Within r2SCAN + one-dimensional multiphonon theory with HSE06 coupling, a Nᵢ-Hᵢ pair in monoclinic HfO₂ (space group #14) (N↑ − N↓ equivalent to 1 μB at q = -1 and 0 μB at q = -2, higher-lying local minimum at q = -2) (remark: one charge is never the lowest (negative U); the same atoms are lower as another defect; other routes probably dominate; depends on where the coupling is taken; such values missed their lab check badly, and real capture can be far faster) is found to have a σn (direct multiphonon, 300 K, q = -1) of 1.6e-19 cm².

Within ωB97M-V//r2SCAN+rVV10, the reaction O-H* + Sn(tBu)(NMe2)3 → O-Sn(tBu)(NMe2)2* + HNMe2 (first ligand exchange) on α-cristobalite SiO2(101) with 4.9 single silanols per nm² (1.63 nm² cell) (remark: r2SCAN+rVV10 missed its lab check on barriers; no saddle was found; the barrier from the intact adsorbed state is unknown) is found to have an Ea,overall incl. desorption (largest energy increase from any state to a later one) of 0.43 eV.

An O atom (neighbours Ga at 1.87 Å (which has 5 O), In at 2.05 Å (5 O), In at 2.14 Å (6 O); 1.94 Å from the defect) at an O vacancy (charge +2; the missing O was bonded to 3 In; nearest metals In at 2.3 Å, In at 2.5 Å, In at 2.7 Å, In at 3.2 Å and Ga at 3.5 Å) in non-crystalline InGaZnO₄ formed by cooling at 270 kelvin per picosecond was studied in r2SCAN with half a core hole (remark: such values missed their lab check; a learned potential made the glass), where its ΔE_onset (O K-edge XAS, relative to the same atom without the defect) equals -1.53 eV and its O K-edge absorption centroid shift relative to the same atom without the defect equals 0.04 eV.

An O atom (bonded to 1 Zr at 1.90 Å and 1 W at 1.91 Å with an angle of 142°; 1.7 Å into the orthorhombic Hf0.5Zr0.5O2 from the electrode's outer plane that the polarization points away from) in a stack of orthorhombic Hf₀.₅Zr₀.₅O₂ film between (001)-oriented tungsten electrodes was studied in DFT (r2SCAN) (remark: one small model of the interface), where its ground-state QTAIM charge of O equals -1.25 e and its occupancy gain of the atom carrying the core hole (states within about ±1 eV of EF) equals -0.01.

an isolated S⁰–Zr⁰ atom pair (lowest-energy state found, ratio of the interatomic potential to the unscreened nuclear repulsion) was studied in scalar-relativistic r2SCAN (remark: not checked against measurements), where its Coulomb screening factor for atoms 0.5 Å apart equals 0.0658, its Coulomb screening factor for atoms 0.6 Å apart equals 0.0450, its Coulomb screening factor for atoms 0.7 Å apart equals 0.0325 and its Coulomb screening factor for atoms 0.8 Å apart equals 0.0241.

the second transition state in the aqueous cleavage of the Mo-O bond of MoO2(OH)-OMoO2OH (a cluster model of MoO3) by two HF (3 further explicit waters, etchant at 1 mol/L, its parts already together, a path on which the metal first binds the new group; at this point: Mo-F forms and H transfer) was studied in ωB97M-V/SMD//B3LYP-D4, where its Mo-O WBO (bond to leaving group) equals 0.66, its IAO atomic charge at the Mo centre equals 1.95 e and its leaving-oxygen IAO charge equals -0.79 e.

Within binary-encounter-Bethe (BEB) theory on Hartree-Fock orbitals with an ωB97M-V threshold, gaseous HfCl4(OH2) (name: aquatetrachlorohafnium) (remark: not checked against measurements; Hartree-Fock's electronic state may differ from DFT's) is found to have a maximum total ionisation cross section by electron impact of 17.8 Å² and an E(σ_max) for electron-impact ionization of 74 eV.

Within DFT-PBEsol, Co-doped m-ZrO₂ (P21/c), 6.25 cat% Co, with 3.12% compensating O vacancies (zero external stress, random alloy modelled by one Zr₃₀Co₂O₆₂ SQS) (remark: not checked against measurements) is found to have a one third of the trace of the optical dielectric tensor of 5.35.